Calculated properties

crystal & space group & method & result \\
\hline
YGa2 & I41/amd & DFT (r2SCAN) & Y 4d PDOS per atom integrated over occupied states 2.0; yttrium 4d band centre (filled states only, Fermi level at zero) -1.96 eV; Ga 4s PDOS per atom integrated over occupied states 0.9; gallium 4s band centre (filled states only, Fermi level at zero) -7.22 eV; Ga 4p PDOS per atom integrated over occupied states 2.4; gallium 4p band centre (filled states only, Fermi level at zero) -2.83 eV \\
O$_{6}$Sc$_{2}$VZn & P1 & r2SCAN+U & O 2p PDOS per atom integrated over occupied states 5.0; DOS-weighted average of E − E$_{VBM}$ over occupied O 2p states -3.58 eV \\
Zn$_{2}$Cu$_{4}$MnTi & P4/mmm & DFT (r2SCAN) & Ti 3d PDOS per atom integrated over occupied states 3.2; titanium 3d band centre (filled states only, Fermi level at zero) -1.90 eV; Mn 3d PDOS per atom integrated over occupied states 5.7; manganese 3d band centre (filled states only, Fermi level at zero) -3.13 eV; Cu 3d PDOS per atom integrated over occupied states 9.7; copper 3d band centre (filled states only, Fermi level at zero) -3.42 eV \\
Ag$_{2}$BiBr$_{6}$Rb & R3 & r2SCAN+rVV10 & Rb 4p PDOS per atom integrated over occupied states 6.0; DOS-weighted average of E − E$_{VBM}$ over occupied Rb 4p states -10.23 eV; Ag 4d PDOS per atom integrated over occupied states 9.9; DOS-weighted average of E − E$_{VBM}$ over occupied Ag 4d states -2.37 eV; Bi 6s PDOS per atom integrated over occupied states 2.0; DOS-weighted average of E − E$_{VBM}$ over occupied Bi 6s states -10.33 eV \\